DFT results

Crystal & Space group & Case & Theory & Remark & Result \\
\hline
surface reaction SiH4_ads → SiH3_ads + H_ads on Mo(110) with 1.7 × 10¹⁴ cm⁻² of preadsorbed (CH3)3CN & - & 1.75 nm² of surface per periodic cell & RPBE//rev-vdW-DF2 & no saddle was found on the path; the top lies below the separated reactants or products & energy of the proposed path's top relative to the gas-phase reactant -1.90 eV \\
formation of HCHO* and an adsorbed hydrogen atom from CH2OH* on silicon-terminated C49-type TiSi2(021) (Miller indices for a < c < b) & - & - & harmonic transition-state theory on rev-vdW-DF2 & this method missed its lab check on barriers & log10 of the forward rate constant in s⁻¹ (200 °C) 7.6; log10 of the forward rate constant in s⁻¹ (300 °C) 8.5; log10 of the forward rate constant in s⁻¹ (400 °C) 9.2 \\
BO adsorbed on the Rh(211) surface & - & - & optB88-vdW//rev-vdW-DF2 & the same calculation in rev-vdW-DF2 missed its lab check & formation energy (against BH3(g), H2O(g) and H2(g)) -2.83 eV \\
Ti3SiC2 & P6_3/mmc, No. 194 & interstitial W diffusion & RPBE on r2SCAN geometries & not checked against measurements & migration barrier (within the (001) plane) 0.51 eV; solution energy at the highest saddle (against bulk W) 3.16 eV \\